Computed values

Calculations on KGeBiI6 [P312] with r²SCAN yield a computed E_gap of 2.6 eV. With HSE, we obtain for ordered Nb2In0.5Al0.5C [P-6m2, hexagonal] (lattice parameters set to V4InAlC2 values) a computed E_gap of 0.0 eV. Calculations on CuNCO [P21/m, monoclinic] with HSE06+D3 yield a computed E_gap of 4.5 eV. Calculations on Sc4RuCo [I422, tetragonal] with MS-B86bl yield a computed E_gap of 0.0 eV. Calculations on silver antimony sulfide (AgSbS2) [Pnma, orthorhombic] (at p = 3 GPa) with GW (G0W0@PBEsol) yield a computed E_gap of 1.9 eV. Experiment gives AgSbS2 (phase not stated) at ambient pressure a band gap of 1.73 eV. With rVV10, we obtain for C12H6S6 [C2/c, monoclinic] a computed E_gap of 0.9 eV. Calculations on Pb2CdSn2S5 [R3m, rhombohedral] with rMGGAC yield a computed E_gap of 0.5 eV. Calculations on MgCdZn4S6 [P3m1, trigonal] with WC yield a computed E_gap of 1.8 eV. Calculations on RbLiGeF6 [P312, trigonal] with GW (G0W0@PBEsol) yield a computed E_gap of 10.9 eV. Calculations on Sc5BiSe4 [Immm, orthorhombic] ((001)-plane biaxial strain: +1%) with HSE yield a computed E_gap of 0.0 eV. With GGA-PBEsol, we obtain for tungsten mononitride (WN) [P63mc, hexagonal] (P63mc before relaxation) a computed E_gap of 0.0 eV. With HSE12s, we obtain for Hf2NbVO8F2 [Cm, monoclinic] a computed E_gap of 5.0 eV. With DD-RSH-CAM, we obtain for ZrP2O6H2 [P-3m1] a computed E_gap of 8.3 eV. Calculations on Ca2AlCrF10 [P-1, triclinic] (at p = 6 GPa) with OFR2 yield a computed E_gap of 2.7 eV. Calculations on Ti6SiC2F6 [P-31m, trigonal] with HSE yield a computed E_gap of 0.3 eV. With HSE06+D3(BJ), we obtain for SnPt3S3Se5 [Pm] (+2% biaxial strain in the (001) plane, other dimensions held) a computed E_gap of 0.8 eV.